DFT results

With HSE06 on r2SCAN geometries, we obtain for a Ga atom (bonded to 4 O; 3.69 Å from the defect) at an O vacancy (charge 0; the missing O was bonded to 3 In and 1 Ga; nearest metals In at 1.5 Å, In at 2.1 Å, Ga at 2.5 Å, In at 2.8 Å and Ga at 3.5 Å) in amorphous InGaZnO₄ (a-InGaZnO₄) (remark: such values missed their lab check; a learned potential made the glass) a quadrupole coupling C_Q of ⁷¹Ga of -13.0 MHz.